DFT results

When a surface Si atom (bonded to 3 Si, and to C of the adsorbate; 0.3 Å below the adsorbate-free surface's top heavy atom) beside reacted AlHMe2 (split into CH4Al (on Si) and CH3 (on Si)) on clean (100) surface of silicon with p(2×2) ordering of buckled dimers (at a coverage of 0.85/nm²) is calculated with r²SCAN ΔSCF on r²SCAN+rVV10 geometries (remark: its lab check passed, but had no case like this; other products may be lower), the core-level Si 2p3/2 binding energy (from the vacuum level of the adsorbate-free surface, calibrated to one measured line) is 104.16 eV, the core-level Si 2p3/2 binding-energy shift (relative to the substrate's own line) is -0.08 eV, the initial-state part of the Si 2p3/2 shift (relative to the substrate's own line) is -0.28 eV and the final-state (screening) part of the Si 2p3/2 shift (relative to the substrate's own line) is 0.20 eV.

When a surface Si atom (bonded to 3 O, and to O of the adsorbate; 1.5 Å below the adsorbate-free surface's top heavy atom) beside reacted O2 (turned into CH3O2 (with CH3 from the slab, on Si)) on SiO2 (amorphous, Si-CH3 coverage 4.1 nm⁻²) (at a coverage of 0.69/nm²) is calculated with PBEsol ΔSCF on r²SCAN+rVV10 geometries (remark: its lab check passed, but had no case like this; one small patch, and a learned potential made the glass; other products may be lower), the core-level Si 2p3/2 binding energy (from the vacuum level of the adsorbate-free surface, calibrated to one measured line) is 107.82 eV and the core-level Si 2p3/2 binding-energy shift (relative to the substrate's own line) is -0.02 eV.